Crystal	Case	Functional	Remark	Barrier toward the tetragonal phase [meV per formula unit]
charge-compensated La/Sc co-doped polar orthorhombic ZrO2 (Pca2_1) with La on 6.25% and Sc on 6.25% of cation sites and vacancies on 3.12% of O sites	zero external stress, single Zr28La2Sc2O62 SQS cell, concerted ferroelectric switching via tetragonal geometry	HSE06 on r2SCAN+rVV10 geometries	not checked against measurements; a more distorted form of the stress-free polar phase is lower; the tetragonal structure is distorted; the reversed state isn't stable	24.4